{"formula": "cubic gallium(III) phosphide", "case": "neutral V_{Ga}, 32-atom simulation cell", "xc": "DFT (PBE)", "remark": "doubtful: the moment doesn't fit the electron count, so bands are partly filled on this k-mesh", "total magnetization of the cell [Bohr magnetons]": 1.887, "maximum local spin moment [Bohr magnetons]": 0.157}
{"formula": "WNbS2Se2", "sg": "P-6m2", "xc": "r²SCAN+rVV10", "density of states N(E) averaged over approximately EF ± 0.4 eV [states/eV per atom]": 0.366}